r²SCAN run on InGaZnO₄ (amorphous, low density, 5.24 g/cm³), In atom (bonded to 5 O; to 4 O without the defect; 3.43 Å from the defect) at an O vacancy (charge +2; the missing O was bonded to 3 In and 1 Zn; nearest metals In at 2.4 Å, In at 2.6 Å, Zn at 2.8 Å, In at 3.2 Å and Zn at 3.3 Å) (remark: such values missed their lab check, which had only other elements; a learned potential made the glass; includes a lasting rearrangement of the glass; the sign means little, as η is near 1) finished: ¹¹⁵In NMR quadrupolar coupling parameter C_Q = 231 MHz, electric field gradient asymmetry parameter = 0.93